Computed values

- tetragonal VRuCoAl (P4mm): PET-OMat-S (machine-learned potential) bulk modulus B 198 GPa
- Sc2TaFe2 (Cmmm): MACE-MPA-0 (machine-learned potential) lowest ω_opt(Γ) (< 0 if imaginary) 48.79 cm^-1
- triclinic MnPd4 (P-1), [010] axis strained by +1%, remaining dimensions unchanged: PBEsol+DMFT computed energy band gap 0.00 eV
- rhombohedral GaCuO2 (R-3m), in the unit cell of AuCuO2: DFT (LDA) computed energy band gap 0.00 eV [expt.: unstrained GaCuO2 (delafossite): optical gap = 3.6 eV (direct absorption edge)]